First-principles data

At the LDA level, Sc2InAlO6 (R3) (+2% biaxial (0001) strain at constant perpendicular cell length) shows an effective mass of electrons of 0.49 m₀.
At the r2SCAN+D3(BJ) level, In5Ga3Se8 (P3m1) shows an effective mass of electrons of 0.13 m₀.
At the LDA+U level, KLaTi2O6 (Fm-3m) (on the lattice of KLaHf2O6) (remark: doubtful) shows an effective mass of electrons of 0.72 m₀.
At the rVV10 level, SnZnO2 (P4mm) shows an effective mass of electrons of 0.34 m₀.
At the PBE level, Al2TaNbO8 (I-4) shows an effective mass of electrons of 3.02 m₀.
At the r²SCAN level, Rb3As5O9 (P31m) (lattice fixed to that of Cs3As5O9) shows an effective mass of electrons of 0.66 m₀.
According to PBEsol, Li2TaNbO6 (R3) (+0.75% equibiaxial strain in (10-10)) (remark: doubtful) has an effective mass of electrons of 2.24 m₀.
At the r2SCAN+D3(BJ) level, AgBiF4 (R-3m) shows an effective mass of electrons of 0.76 m₀.
According to r²SCAN, SnSiC2 (P3m1) has an effective mass of electrons of 0.41 m₀.
At the r2SCAN+rVV10 level, WMo3O12 (Pm) shows an effective mass of electrons of 0.95 m₀.
At the LDA level, GeBi3SbTe7 (P3m1) shows an effective mass of electrons of 0.11 m₀.
According to LDA, ordered Ge0.9Si0.1 (R3m) (remark: doubtful: the gap is so narrow that the bands may be inverted) has an effective mass of electrons of 0.02 m₀.
According to r2SCAN+D3(BJ), Al8Te2Se3S3 (Cm) (-0.75% biaxial strain in the (100) plane) has an effective mass of electrons of 0.49 m₀.
According to PBEsol, a freestanding sheet of WMoS3Se (in-plane uniaxial ε = +1.6%, ⊥ shortest lattice translation) has an effective mass of electrons of 0.40 m₀.
According to rev-vdW-DF2, K2TaNbO6 (R3m) (-2.25% equibiaxial strain in (0001)) has an effective mass of electrons of 0.43 m₀.
According to PBE, CuAu-ordered GaAlAs2 (P-4m2) (-1.5% biaxial strain in the (001) plane) (remark: doubtful) has an effective mass of electrons of 0.07 m₀.